Calculated properties

| crystal | symmetry | case | theory | remark | result |
|---|---|---|---|---|---|
| alpha-quartz SiO2 | P3221 | interstitial H paired with interstitial F, total spin moment of 1 μB in the -1 charge state and 0 μB in the -2 charge state | DD-r2SCAN | one charge is never the lowest (negative U); the pair isn't bound at some charges; such values missed their lab check | relaxation energy (charge -1, from the geometry of charge -2) 2.29 eV; Huang Rhys factor (charge -1, from the geometry of charge -2) 73; effective phonon energy (charge -1, along the -1/-2 configuration coordinate) 28 meV; relaxation energy (charge -2, from the geometry of charge -1) 2.69 eV; Huang Rhys factor (charge -2, from the geometry of charge -1) 48; effective phonon energy (charge -2, along the -1/-2 configuration coordinate) 52 meV |
| an O vacancy with added 2 H near the interface of amorphous Al2O3 on bixbyite In2O3(001) | - | 2.4 Å into the bixbyite In2O3 from interface 1 | HSE06 | one site in one model; the passivant doesn't stay bonded at the defect; a nearby site is lower; a lower state of another sort isn't counted; its depth differs with its charge; not checked against measurements | binding energy (positive if bound) relative to 2 separate atoms of interstitial H 7.3 Å into the bixbyite In2O3 (Fermi level at the VBM of bixbyite In2O3) -0.74 eV; binding energy (positive if bound) relative to 2 separate atoms of interstitial H 7.3 Å into the bixbyite In2O3 (Fermi level at mid-gap of bixbyite In2O3) -0.74 eV |
| non-crystalline In–Ga–Zn oxide with [In]:[Ga]:[Zn] = 10:1:1 | - | In atom (bonded to 5 O; 3.57 Å from the defect) at interstitial H (charge -1; as a hydroxyl; nearest metals In at 2.6 Å, Zn at 2.6 Å, In at 2.7 Å, In at 2.8 Å and Zn at 2.9 Å) | HSE06 on r2SCAN geometries | such values missed their lab check, which had only other elements; a learned potential made the glass; it may ionize in a larger cell; metals trap two of the electrons, and in HSE06 such forms are almost never as stable as charge +1 | quadrupole coupling C_Q of ¹¹⁵In -281 MHz |
| a free-standing (101) film of 2 cation layers cut from anatase (I41/amd) TiO2 | - | bare | r2SCAN+rVV10 | not checked against measurements | spacing between cation layers 1 and 2 (counted from the surface, mean of both faces) 3.485 Å |
| amorphous HfO2 with 6.7 OH per 100 Å² of surface | - | reaction GeH4 → GeH3* + H*, lateral cell area: 1.19 nm² | ωB97M-V//r2SCAN+rVV10 | not checked against measurements; one patch of a glass that a learned potential made; the product is barely a minimum | reaction energy (from the separated reactants to the adsorbed products) 0.92 eV |
| an isolated pair of neutral F and Si atoms | - | lowest electronic state found, spin-unrestricted | scalar-relativistic r2SCAN | - | expectation value of S² (1.4 Å apart) 0.76 |
| amorphous indium gallium oxide with an atomic In:Ga ratio of 1:1 | - | O atom (bonded to 1 In and 2 Ga; 3.11 Å from the defect) at interstitial H (charge -1; as H on metal; nearest metals In at 1.9 Å, In at 2.3 Å, In at 2.7 Å, In at 3.2 Å and Ga at 3.4 Å) | r2SCAN | such values missed their lab check; a learned potential made the glass; usually not the lowest form at this charge | quadrupole coupling C_Q of ¹⁷O 6.41 MHz; field-gradient asymmetry η 0.43 |
| three-step thermal Mo ALD on Mo(321) (molybdocene dihydride, then O2, then H2) | - | doses: 10 Pa for 2 s then 100 Pa for 10 s then 100 Pa for 10 s, with 5 s purges | a mean-field microkinetic model on rev-vdW-DF2 (worse than guessing on published processes) | this model missed its lab check; every site acts as a step edge in the model; the precursor already loosens a ligand as it lands; the model has no sink for the precursor's carbon, so any that stays limits growth; saturation is unsure, as dense layers rebuild the surface; self-limited growth, with solid MoO2 favoured | net Mo growth per cycle (200 °C) 1.9 atoms/nm² |
| ZnP4 | P41212 | - | optB88-vdW//rev-vdW-DF2 | not checked against measurements | formation energy (from solid Zn and black phosphorus) -0.12 eV/atom |
| amorphous InGaZnO4 of low density (4.75 g/cm³) | - | Ga atom (bonded to 4 O; 3.52 Å from the defect) at an O vacancy (charge +2; the missing O was bonded to 1 In and 2 Ga; nearest metals Ga at 1.9 Å, Ga at 2.0 Å, In at 2.4 Å, Ga at 3.3 Å and Ga at 3.5 Å) | r2SCAN | such values missed their lab check; a learned potential made the glass | quadrupole coupling C_Q of ⁷¹Ga -35.2 MHz; field-gradient asymmetry η 0.62 |
| CH2C(O)CHCC* on Ru(10-11) | - | - | optB88-vdW//rev-vdW-DF2 | the same calculation in rev-vdW-DF2 missed its lab check | formation energy (against CH4(g), H2O(g) and H2(g)) 4.40 eV |
| a free-standing (112) film of 7 cation layers cut from tetragonal (P42/nmc) Hf0.5Zr0.5O2 | - | indexed on a 3.6 × 3.6 × 5.2 Å cell, Hf and Zr in alternate planes, bare | LDA on r2SCAN+rVV10 geometries | not checked against measurements | energy of the crystal that it was cut from relative to the bulk monoclinic (P21/c) phase 84.7 meV per cation |
| gas-phase ligand exchange Cu(dmap)2 + SiH2Cl2 → Cu(dmap)Cl + SiH2ClOCH(CH2N(CH3)2)(CH3) | - | dmap: 1-dimethylamino-2-propoxide | transition-state theory with Eckart tunneling on PW6B95-D3(BJ)//ωB97X-D3(BJ) | not checked against measurements; overstated, as the saddle lies below the reactants | log10 of the rate constant in cm³ molecule⁻¹ s⁻¹ (100 °C, high-pressure limit) -9.8; log10 of the rate constant in cm³ molecule⁻¹ s⁻¹ (200 °C, high-pressure limit) -10.8; log10 of the rate constant in cm³ molecule⁻¹ s⁻¹ (300 °C, high-pressure limit) -11.7; log10 of the rate constant in cm³ molecule⁻¹ s⁻¹ (400 °C, high-pressure limit) -12.3 |
| ZrP | Fm-3m | r2SCAN structure | PBEsol + Boltzmann transport with a constant mean free path | the same calculation in r2SCAN missed its lab check | apparent carrier density from the size of the mean Hall coefficient at 295 K 3.45 ×10²² cm⁻³; Hall mobility at 295 K per nm of mean free path 1.88 cm²/(V s) |
| non-crystalline In–Ga–Zn oxide with [In]:[Ga]:[Zn] = 4:2:3 | - | Zn atom (neighbours O at 1.90, 2.00, 2.02 and 2.05 Å; nearest metal Zn at 2.91 Å; 2.43 Å from the defect) at interstitial H (charge +1; as a hydroxyl; nearest metals Zn at 2.3 Å, Zn at 2.4 Å, Zn at 2.8 Å, In at 2.9 Å and Zn at 2.9 Å) | LAK ΔSCF on r2SCAN geometries | not checked against measurements; a learned potential made the glass; without the cell's charged background, about 0.2 eV higher per unit of positive charge | core-level Zn 2p binding-energy shift (relative to its element's mean in the defect-free film) 0.11 eV |
| H-passivated GaN(0001) | - | neutral In atom on Ga's site, 0.75 ML H coverage, 1.05 nm² surface cell | HSE06-D3(BJ)//r2SCAN+rVV10 | r2SCAN+rVV10 missed its lab check | segregation energy from the fifth atomic layer to the top atomic layer (a covered site) (negative if favourable) -0.41 eV; segregation energy from the fifth atomic layer to the top atomic layer (a threefold site) (negative if favourable) -0.15 eV; segregation energy from the fifth atomic layer to the third atomic layer (negative if favourable) 0.02 eV |